Computed values

Formula	Symmetry	Case	Method	Remark	E_f [eV]
ScBiSb2Te6	-	neutral Vac_Te (site 3 of 6) in a sheet, relative to the pure elements, supercell of 20 atoms	PET-OMat-S (machine-learned potential)	-	2.04
Ga4AlAs4Sb	P1	neutral Sb_Ga (site 1 of 4), relative to the pure elements, supercell of 30 atoms	SevenNet-0 (machine-learned potential)	-	1.28
Pb5SnS4Se2	P-1	neutral Sn_Se, relative to the pure elements, supercell of 24 atoms	PET-OMAD-S (machine-learned potential)	-	2.14
TiVO4	Cmmm	neutral H interstitial, 24-atom cell, from the pure elements	r2SCAN	doubtful: it includes the strain energy of another functional's geometry	-0.24
Li5CuO2S	P4/mmm	neutral S_Cu, relative to the pure elements, supercell of 36 atoms	RPBE+D3	doubtful: it includes the strain energy of another functional's geometry	1.37
Bi2BrI5	Cm	neutral Bi interstitial, 24-atom cell, from the pure elements	PBE+D3(BJ)	-	1.45
Ru2Pt	R32	neutral Vac_Ru (next to 4 Pt and 8 Ru), Pt-rich case, periodic cell with 24 atoms	MACE-MPA-0 (machine-learned potential)	-	1.71
vacancy-ordered double perovskite rubidium hexaiodoplatinate(IV)	-	neutral O_i, relative to the pure elements, supercell of 36 atoms	r2SCAN	doubtful: it includes the strain energy of another functional's geometry	1.99